r2SCAN gives Nb2 Ta1 Zn1 in P4/mmm an optical reflectivity R at 450 nm of 56 %, an optical reflectivity R at 550 nm of 59 %, an optical reflectivity R at 633 nm of 59 % and an optical reflectivity R at 650 nm of 60 %. r2SCAN predicts that Np-237 Mossbauer data on Bi1 Np1 O6 Rb2 in Fm3̄m has a Np IS vs. NpAl₂ of -79 mm/s and a nuclear quadrupole coupling constant of neptunium of 0.00 mm/s. r2SCAN predicts that Ag1 Al5 Ga4 in C2/m has an Ag–Al nearest-neighbor distance of 2.78 Å and a Ga–Al nearest-neighbor distance of 2.78 Å. r2SCAN predicts that Au1 Mg4 Sr1 in Pmma has a modulus of rigidity (G) of 22.2 GPa, a modulus of elasticity of 55.9 GPa, a Poisson ratio of 0.26, a mass per unit volume of 4.14 g/cm^3, a bulk modulus B of 38.5 GPa and a universal anisotropy index A^U of 0.98. r²SCAN+rVV10 shifted to the HSE06 gap gives Br10 Mg3 Rb4 in I4/mmm a refractive index in the long-wavelength limit of 1.76, an electronic dielectric constant of 3.08, a n at 589 nm of 1.79, a double refraction at long wavelengths of 0.001, an optical anisotropy Δn (589 nm) of 0.002 and a reciprocal dispersive power of 35. r2SCAN gives Ca5 Cu6 O12 in P2/c a mass per unit volume of 4.58 g/cm^3. r²SCAN+rVV10 predicts that Pb1 S1 in Cmcm (remark: elastically unstable) has a C44 of 15.8 GPa, a C55 of 63.0 GPa and a C66 of -3.2 GPa. r2SCAN gives Al2 Au3 Mg1 in P4/mmm an imaginary part of the interband dielectric function at 3 eV of 6.1 and an imaginary part of the interband dielectric function at 5 eV of 2.8. r²SCAN+rVV10 predicts that C₅H₆BiCl₄N in Cc has a C11 of 24.4 GPa, a C12 of 14.5 GPa, a C13 of 5.0 GPa, a C22 of 38.1 GPa, a C23 of 8.9 GPa and a C33 of 20.4 GPa. r2SCAN gives Au1 Pd1 Rh1 Zr1 in Pmmm a Pd–Au nearest-neighbor distance of 2.77 Å and a Zr–Rh nearest-neighbor distance of 2.77 Å. r²SCAN+rVV10 gives Sn-119 Mossbauer data on Bi4 Sn1 Te7 in P3̄m1 an isomeric shift of Sn referred to CaSnO₃ or SnO₂ of 3.52 mm/s, a quadrupole splitting ΔEQ of Sn of -0.05 mm/s, a principal EFG component Vzz at the Sn site of 0.56 ×10²¹ V/m² and an EFG asymmetry parameter η at the Sn site of 0.00. r2SCAN gives Ca2 Ge1 Ni4 Sn3 in P4̄m2 a number of 4s electrons per germanium atom in filled states of 1.6, a barycentre of the filled part of the Ge 4s band referenced to the Fermi energy of -8.71 eV, a number of 4p electrons per germanium atom in filled states of 3.2 and a barycentre of the filled part of the Ge 4p band referenced to the Fermi energy of -3.23 eV. r2SCAN predicts that Ag2 H6 K1 Rb3 in P3̄m1 has a principal EFG component Vzz at the H site of 0.66 ×10²¹ V/m², an EFG asymmetry parameter η at the H site of 0.19, a magnitude of e²qQ/h at the H site of 0.046 MHz and a max. NQR freq. (H) of 0.036 MHz. r²SCAN+U predicts that Hg1 Mn1 O6 Te1 in P312 has an effective mass of electrons of 0.36 mₑ. r2SCAN predicts that Heusler LiAg₂In has a mean Bader charge on lithium atoms of 0.87 e, a mean Bader charge on silver atoms of -0.52 e and a mean Bader charge on indium atoms of 0.18 e. r2SCAN gives Mg1 Pt2 Zn1 in P4/mmm a N(EF) with SOC of 0.22 per eV per atom and a spin-orbit-corrected cohesive energy E_coh of 4.13 eV atom⁻¹.